Within DFT (r2SCAN), monoclinic Pd7Ga3 intermetallic in C2/m, No. 12 is found to have an atomic volume of 14.7 Å³ per atom. Within DFT (r2SCAN), rhombohedral titanium iron germanide (Ti2Fe3Ge) in R-3m, No. 166 is found to have an atomic volume of 13.4 Å³ per atom. Within DFT (r2SCAN), VCoGa2 in P4/mmm is found to have an atomic volume of 12.8 Å³ per atom. tetragonal Ba2RhPd3Bi4 intermetallic in P-4m2, No. 115 was studied in r2SCAN+rVV10, where its atomic volume equals 25.8 Å³ per atom.